Computed values

According to r²SCAN+rVV10, the band of the Si-Cl stretch of Cl bonded to Si (mixed with the motion of the slab's own bonds; 2 modes per cell) at the reacting site after the step SiH2Cl2(g) → SiH2Cl* + Cl* (at the two atoms of one dimer (bare Si and bare Si)) on Si(001)-2×1 with adsorbed H on all spectator sites (2.4 nm² surface cell) (remark: the product may have lower forms) has an average bond length for the stretching mode of 2.072 Å, a Cartesian force constant of the bonded pair projected onto the bond axis of 13.8 eV/Å² and a weight of the assigned motion in the band of 73 %.
According to rev-vdW-DF2, the band of the C-H stretch of CH2 bonded to C and N (the lower in wavenumber of 2 such; 5 modes per cell) at the reacting site after the step N-H* + Hf(NEtMe)4 → N-Hf(NEtMe)3* + HNEtMe on α-cristobalite SiO2(101) slab bearing 4.9 NH2 per square nanometer of surface (1.6 nm² surface cell) (remark: one of several forms of this termination; the product may have lower forms) has an average bond length for the stretching mode of 1.113 Å.